| formula | space group | functional | a [Å] | b-axis length [Å] | unit-cell parameter c [Å] |
|---|---|---|---|---|---|
| ordered Ga0.75Al0.25As0.5Sb0.5 | Pm | DFT-r2SCAN | 7.231 | 4.177 | 7.243 |